First-principles data

With optB88-vdW, we obtain for the (10-11) facet of hcp Rh (P6$_3$/mmc, No. 194) (4.2 Å thick) (remark: doubtful: it includes the strain energy of another functional's geometry) a surface energy γ of 2.37 J/m².
Calculations on the (11-20) facet of trigonal NiTeSe (P3m1, No. 156) (3.7 Å thick) with PBEsol yield a surface energy γ of 0.55 J/m².
With SevenNet-0 (machine-learned potential), we obtain for the (11-20) facet of hexagonal Ta$_2$CSe (P-6m2, No. 187) (4.8 Å thick) a surface energy γ of 1.25 J/m².
With PBEsol, we obtain for the (0001) surface of beta-Si3N4 (P63/m) (4.4 Å film) a surface energy γ of 3.03 J/m². In experiments on Si3N4 (phase not stated), the mean surface energy is 1.8 J/m² (clean powder).
With PBEsol, we obtain for the (110) facet of β-HgS (F-43m, No. 216) (6.2 Å thick) a surface energy γ of 0.27 J/m².
With r2SCAN+rVV10, we obtain for the (11-20) facet of α-MoB$_2$ (P6/mmm, No. 191) (4.5 Å thick) (remark: doubtful: it includes the strain energy of another functional's geometry) a surface energy γ of 2.62 J/m².
Calculations on the (001) facet of monoclinic TiGe$_2$O$_6$ (C2, No. 5) (11.6 Å thick) with RPBE (remark: doubtful: it includes the strain energy of another functional's geometry) yield a surface energy γ of 0.77 J/m².
Calculations on the (100) surface of TiMo5 (P2/m) (11.0 Å film) with PW91 (remark: doubtful: it includes the strain energy of another functional's geometry) yield a surface energy γ of 3.11 J/m².
With optB88-vdW, we obtain for the (10-10) facet of rhombohedral GaScN$_2$ (R-3m, No. 166) (4.5 Å thick) (remark: doubtful: it includes the strain energy of another functional's geometry) a surface energy γ of 2.43 J/m².
Calculations on the (110) surface of beta-SrSi2 (I41/amd) (6.3 Å film) with PBE+D4 (remark: doubtful: it includes the strain energy of another functional's geometry) yield a surface energy γ of 0.82 J/m².
Calculations on the (100) facet of tetragonal InSc$_2$YN$_4$ (I-4m2, No. 119) (4.6 Å thick) with PET-OMAD-S (machine-learned potential) yield a surface energy γ of 0.98 J/m².
Calculations on the (100) facet of orthorhombic ZnMgO$_2$ (Cmmm, No. 65) (7.8 Å thick) with PBE (remark: doubtful: it includes the strain energy of another functional's geometry) yield a surface energy γ of 2.99 J/m².